With DD-PBE0, we obtain for F on O's site in amorphous InGaZnO4 (cooled at 3 K/ps) (at an O site originally bonded to Ga at 1.85 Å, Zn at 1.97 Å, Zn at 2.14 Å, In at 2.21 Å) (remark: a learned potential made the glass; not checked against measurements; one site in one model) a Fermi level, counted upwards from the conduction band minimum, at which the ion takes two electrons and parts into a neutral O vacancy and a distant ion (charge +1) of 0.35 eV.
Calculations on one F atom replacing one O atom in amorphous Ga-Zn oxide (Ga:Zn atomic ratio 1:5) (at an O site originally bonded to Ga at 1.81 Å, Zn at 1.86 Å, Zn at 1.92 Å) with HISS (remark: a learned potential made the glass; not checked against measurements; one site in one model) yield a Fermi level, counted upwards from the conduction band minimum, at which the ion takes two electrons and parts into a neutral O vacancy and a distant ion (charge +1) of -0.13 eV.
With HSE06, we obtain for one F atom replacing one O atom in amorphous Ga-Zn oxide (Ga:Zn atomic ratio 1:1) (at an O site originally bonded to Ga at 1.85 Å, Ga at 1.89 Å, Zn at 1.97 Å) (remark: a learned potential made the glass; not checked against measurements; one site in one model; a lower form exists) a Fermi level, counted upwards from the conduction band minimum, at which the ion takes two electrons and parts into a neutral O vacancy and a distant ion (charge +1) of 0.18 eV.
Calculations on a single Cl-for-O substitution in an amorphous oxide with cation composition In:Ga:Zn = 1:4:1 (at an O site originally bonded to Ga at 1.83 Å, Ga at 1.92 Å, Ga at 2.15 Å) with HISS (remark: a learned potential made the glass; not checked against measurements; one site in one model) yield a Fermi level, counted upwards from the conduction band minimum, at which the ion takes two electrons and parts into a neutral O vacancy and a distant ion (charge +1) of 0.02 eV.
Calculations on Cl on O's site in amorphous In-Zn oxide (In:Zn = 1:3) (at an O site originally bonded to Zn at 1.98 Å, Zn at 2.03 Å, Zn at 2.04 Å, In at 2.06 Å) with r2SCAN (remark: a learned potential made the glass; not checked against measurements; one site in one model) yield a Fermi level, counted upwards from the conduction band minimum, at which the ion takes two electrons and parts into a neutral O vacancy and a distant ion (charge +1) of 0.71 eV.
Calculations on F on O's site in amorphous In-Ga-Zn oxide (In:Ga:Zn = 3:1:2) (at an O site originally bonded to In at 2.03 Å, In at 2.05 Å, In at 2.08 Å) with HSE06 (relaxed in HSE06) (remark: a learned potential made the glass; not checked against measurements; one site in one model) yield a Fermi level, counted upwards from the conduction band minimum, at which the ion takes two electrons and parts into a neutral O vacancy and a distant ion (charge +1) of 0.29 eV.
Calculations on a single F-for-O substitution in an amorphous oxide with cation composition In:Ga:Zn = 1:1:2 (at an O site originally bonded to Ga at 1.79 Å, Ga at 1.85 Å, Zn at 1.94 Å) with HISS (remark: a learned potential made the glass; not checked against measurements; one site in one model; it settled at another place or with other bonds) yield a Fermi level, counted upwards from the conduction band minimum, at which the ion takes two electrons and parts into a neutral O vacancy and a distant ion (charge +1) of 0.02 eV.
Calculations on substitutional F at the O site in amorphous In<sub>2</sub>O<sub>3</sub> (at an O site originally bonded to In at 2.05 Å, In at 2.11 Å, In at 2.20 Å, In at 2.23 Å) with HISS (remark: a learned potential made the glass; not checked against measurements; one site in one model) yield a Fermi level, counted upwards from the conduction band minimum, at which the ion takes two electrons and parts into a neutral O vacancy and a distant ion (charge +1) of 0.88 eV.
With DD-PBE0, we obtain for a single F-for-O substitution in an amorphous oxide with cation composition In:Ga:Zn = 1:2:1 (at an O site originally bonded to Zn at 1.99 Å, In at 2.16 Å, Ga at 2.18 Å, In at 2.23 Å) (remark: a learned potential made the glass; not checked against measurements; one site in one model) a Fermi level, counted upwards from the conduction band minimum, at which the ion takes two electrons and parts into a neutral O vacancy and a distant ion (charge +1) of -0.11 eV.
Calculations on one F atom replacing one O atom in amorphous In-Ga oxide (In:Ga atomic ratio 1:5) (at an O site originally bonded to Ga at 1.85 Å, Ga at 1.86 Å, In at 2.18 Å) with DD-PBE0 (remark: a learned potential made the glass; not checked against measurements; one site in one model) yield a Fermi level, counted upwards from the conduction band minimum, at which the ion takes two electrons and parts into a neutral O vacancy and a distant ion (charge +1) of -0.23 eV.
Calculations on one Cl atom replacing one O atom in amorphous In-Ga oxide (In:Ga atomic ratio 1:2) (at an O site originally bonded to Ga at 1.86 Å, Ga at 1.87 Å, Ga at 2.06 Å) with HSE06 (relaxed in HSE06) (remark: a learned potential made the glass; not checked against measurements; one site in one model; includes a lasting rearrangement of the glass) yield a Fermi level, counted upwards from the conduction band minimum, at which the ion takes two electrons and parts into a neutral O vacancy and a distant ion (charge +1) of 0.81 eV.
Calculations on a single F-for-O substitution in an amorphous oxide with cation composition In:Ga:Zn = 2:3:1 (at an O site originally bonded to Ga at 1.94 Å, Ga at 2.06 Å, In at 2.23 Å, In at 2.37 Å) with HSE06 (relaxed in HSE06) (remark: a learned potential made the glass; not checked against measurements; one site in one model) yield a Fermi level, counted upwards from the conduction band minimum, at which the ion takes two electrons and parts into a neutral O vacancy and a distant ion (charge +1) of 0.81 eV.
Calculations on a single F-for-O substitution in an amorphous oxide with cation composition In:Ga:Zn = 2:1:2 (at an O site originally bonded to Ga at 1.90 Å, Zn at 2.05 Å, Zn at 2.05 Å, Zn at 2.05 Å) with HSE06 (relaxed in HSE06) (remark: a learned potential made the glass; not checked against measurements; one site in one model) yield a Fermi level, counted upwards from the conduction band minimum, at which the ion takes two electrons and parts into a neutral O vacancy and a distant ion (charge +1) of 0.88 eV.
With DD-PBE0, we obtain for a single F-for-O substitution in an amorphous oxide with cation composition In:Ga:Zn = 5:1:3 (at an O site originally bonded to Ga at 1.79 Å, Zn at 1.88 Å, In at 2.10 Å) (remark: a learned potential made the glass; not checked against measurements; one site in one model) a Fermi level, counted upwards from the conduction band minimum, at which the ion takes two electrons and parts into a neutral O vacancy and a distant ion (charge +1) of 0.38 eV.
With HSE06, we obtain for one F atom replacing one O atom in amorphous In-Ga oxide (In:Ga atomic ratio 2:1) (at an O site originally bonded to Ga at 1.81 Å, In at 2.14 Å, In at 2.28 Å) (remark: a learned potential made the glass; not checked against measurements; one site in one model) a Fermi level, counted upwards from the conduction band minimum, at which the ion takes two electrons and parts into a neutral O vacancy and a distant ion (charge +1) of 0.97 eV.
Calculations on one F atom replacing one O atom in amorphous In-Ga oxide (In:Ga atomic ratio 1:1) (at an O site originally bonded to Ga at 1.82 Å, Ga at 2.01 Å, In at 2.16 Å, In at 2.20 Å) with DD-PBE0 (remark: a learned potential made the glass; not checked against measurements; one site in one model) yield a Fermi level, counted upwards from the conduction band minimum, at which the ion takes two electrons and parts into a neutral O vacancy and a distant ion (charge +1) of 0.12 eV.
With HSE06, we obtain for a single F-for-O substitution in an amorphous oxide with cation composition In:Ga:Zn = 3:1:1 (at an O site originally bonded to In at 2.12 Å, In at 2.24 Å, In at 2.34 Å, In at 2.37 Å) (remark: a learned potential made the glass; not checked against measurements; one site in one model; includes a lasting rearrangement of the glass) a Fermi level, counted upwards from the conduction band minimum, at which the ion takes two electrons and parts into a neutral O vacancy and a distant ion (charge +1) of 0.89 eV.
With HISS, we obtain for one Cl atom replacing one O atom in amorphous In-Ga oxide (In:Ga atomic ratio 3:1) (at an O site originally bonded to In at 2.06 Å, In at 2.07 Å, In at 2.10 Å) (remark: a learned potential made the glass; not checked against measurements; one site in one model) a Fermi level, counted upwards from the conduction band minimum, at which the ion takes two electrons and parts into a neutral O vacancy and a distant ion (charge +1) of 0.93 eV.
With HSE06, we obtain for one Cl atom replacing one O atom in amorphous In-Zn oxide (In:Zn atomic ratio 1:2) (at an O site originally bonded to Zn at 1.95 Å, Zn at 2.03 Å, In at 2.12 Å, In at 2.51 Å) (remark: a learned potential made the glass; not checked against measurements; one site in one model) a Fermi level, counted upwards from the conduction band minimum, at which the ion takes two electrons and parts into a neutral O vacancy and a distant ion (charge +1) of 0.83 eV.
Calculations on F on O's site in amorphous In-Ga-Zn oxide (In:Ga:Zn = 3:2:1) (at an O site originally bonded to Ga at 1.88 Å, Zn at 1.98 Å, In at 2.36 Å, In at 2.58 Å) with HISS (remark: a learned potential made the glass; not checked against measurements; one site in one model) yield a Fermi level, counted upwards from the conduction band minimum, at which the ion takes two electrons and parts into a neutral O vacancy and a distant ion (charge +1) of 0.63 eV.
With HSE06 (relaxed in HSE06), we obtain for one F atom replacing one O atom in amorphous In-Zn oxide (In:Zn atomic ratio 2:1) (at an O site originally bonded to In at 2.09 Å, In at 2.22 Å, In at 2.25 Å, Zn at 2.47 Å) (remark: a learned potential made the glass; not checked against measurements; one site in one model; includes a lasting rearrangement of the glass) a Fermi level, counted upwards from the conduction band minimum, at which the ion takes two electrons and parts into a neutral O vacancy and a distant ion (charge +1) of 0.54 eV.
Calculations on a single Cl-for-O substitution in an amorphous oxide with cation composition In:Ga:Zn = 1:3:2 (at an O site originally bonded to Ga at 1.89 Å, Zn at 1.99 Å, Zn at 1.99 Å, Zn at 2.00 Å) with HISS (remark: a learned potential made the glass; not checked against measurements; one site in one model; may include the glass's own relaxation; includes a lasting rearrangement of the glass) yield a Fermi level, counted upwards from the conduction band minimum, at which the ion takes two electrons and parts into a neutral O vacancy and a distant ion (charge +1) of 0.08 eV.
With HSE06 (relaxed in HSE06), we obtain for a single F-for-O substitution in an amorphous oxide with cation composition In:Ga:Zn = 2:1:3 (at an O site originally bonded to Ga at 1.87 Å, Zn at 1.97 Å, Zn at 2.02 Å, Zn at 2.20 Å) (remark: a learned potential made the glass; not checked against measurements; one site in one model) a Fermi level, counted upwards from the conduction band minimum, at which the ion takes two electrons and parts into a neutral O vacancy and a distant ion (charge +1) of 0.93 eV.
With DD-PBE0, we obtain for one F atom replacing one O atom in amorphous In-Zn oxide (In:Zn atomic ratio 1:1) (at an O site originally bonded to Zn at 1.93 Å, Zn at 1.95 Å, In at 2.05 Å, Zn at 2.18 Å) (remark: a learned potential made the glass; not checked against measurements; one site in one model) a Fermi level, counted upwards from the conduction band minimum, at which the ion takes two electrons and parts into a neutral O vacancy and a distant ion (charge +1) of 0.19 eV.